Within HSE06+D3(BJ), the oxygen dangling bond (two aluminum neighbors) with added hydrogen close to the interface of amorphous Al2O3 on single-layer MoS2 (at a depth of 1.8 Å in amorphous Al2O3 from interface 1) (remark: one site in one model; a lower structure may be missing; not checked against measurements) is found to have a dissociation energy for release of a free H atom, defect charge q = 0 in both initial and final states of 5.40 eV, a binding energy (positive if bound) relative to a free H atom (Fermi level at the VBM of monolayer MoS2) of 5.40 eV, a binding energy (positive if bound) relative to a free H atom (Fermi level at mid-gap of monolayer MoS2) of 4.39 eV and a binding energy (positive if bound) relative to a free H atom (Fermi level at the CBM of monolayer MoS2) of 3.33 eV.
the Li–Br pair (neutral atoms, isolated) (head-on impact, CM-frame energies, lowest electronic state obtained) was studied in scalar-relativistic ωB97M-V (remark: not checked against measurements), where its turning-point distance for a collision energy of 1 eV equals 1.458 Å, its turning-point distance for a collision energy of 3 eV equals 1.385 Å, its turning-point distance for a collision energy of 10 eV equals 1.218 Å, its turning-point distance for a collision energy of 30 eV equals 0.971 Å, its turning-point distance for a collision energy of 100 eV equals 0.681 Å and its turning-point distance for a collision energy of 300 eV equals 0.477 Å.